compound & symmetry & system & theory & cleavage energy [J/m²] \\
\hline
ScSiSe$_{3}$ & R-3, no. 148 & two-dimensional crystal, thickness of 2 layers & MACE-MPA-0+D3(BJ) (machine-learned potential) & 0.4 \\